First-principles data

r²SCAN-D4//ωB97X-D3(BJ) run on gaseous Mo(NtBu)Cl, name: (tert-butylimido)chloromolybdenum (remark: not checked against measurements) finished: vertical ionization energy = 7.91 eV, adiabatic ionization energy = 7.29 eV, vertical electron affinity = 0.83 eV, adiabatic electron affinity = 0.90 eV, anion vertical detachment energy = 0.91 eV
r²SCAN-D4//ωB97X-D3(BJ) run on gaseous HfF4(thf), name: tetrafluoro(tetrahydrofuran)hafnium (remark: not checked against measurements) finished: vertical ionization energy = 10.66 eV, adiabatic ionization energy (the cation is in loosely held pieces) = 9.68 eV
PBE0-D3(BJ)//ωB97X-D3(BJ) run on gaseous TaPhF4, name: tetrafluoro(phenyl)tantalum (remark: not checked against measurements) finished: vertical ionization energy = 9.67 eV, adiabatic ionization energy = 9.24 eV, vertical electron affinity = 0.86 eV, adiabatic electron affinity = 1.26 eV, anion vertical detachment energy = 1.69 eV
PBE0-D3(BJ)//ωB97X-D3(BJ) run on gaseous Si2H5, name: disilanyl radical (remark: not checked against measurements) finished: vertical ionization energy = 8.41 eV, vertical electron affinity = 1.10 eV, adiabatic electron affinity = 1.75 eV, anion vertical detachment energy = 2.35 eV
ωB97M-V//ωB97X-D3(BJ) run on gaseous PH(NH2), name: amidohydridophosphorus (remark: not checked against measurements; a structure keeps a stray imaginary mode) finished: vertical ionization energy = 7.38 eV, adiabatic ionization energy = 7.29 eV, adiabatic electron affinity = 0.55 eV
CCSD(T)//ωB97X-D3(BJ) run on gaseous WCl3, name: tungsten trichloride (remark: not checked against measurements) finished: vertical ionization energy = 8.43 eV, vertical electron affinity = 1.57 eV, adiabatic electron affinity = 1.85 eV, anion vertical detachment energy = 2.58 eV
ωB97M-V//ωB97X-D3(BJ) run on gaseous Ge(CH2SiMe3)Cl3, name: trichloro(trimethylsilylmethyl)germane (remark: not checked against measurements) finished: vertical ionization energy = 10.54 eV, adiabatic ionization energy = 9.56 eV, adiabatic electron affinity = 1.30 eV, anion vertical detachment energy = 3.21 eV
r²SCAN-D4//ωB97X-D3(BJ) run on gaseous Zr(NCO)(OMe)3, name: (isocyanato)trimethoxozirconium (remark: not checked against measurements) finished: vertical ionization energy = 9.02 eV, adiabatic ionization energy = 9.10 eV, adiabatic electron affinity = 0.13 eV, anion vertical detachment energy = 1.42 eV